Computed values

Compound; Symmetry; Method; Remark; Result
La₂Cu; I4/mcm, #140; HSEsol; -; "density of states within about 0.2 eV of the Fermi level 0.956 states/eV per atom; shear modulus (Hill average) 6.16 GPa; Young's modulus (Hill average) 17.56 GPa; elastic constant C11 58.90 GPa; elastic constant C12 46.99 GPa; elastic constant C13 31.42 GPa"
TiMo3; P4/nmm; N12; doubtful; density of states within about 0.2 eV of the Fermi level 0.666 states/eV per atom